First-principles data

1. HgMg3Se4 (space group Cmmm): GGA-PBEsol ΔEf -0.92 eV per atom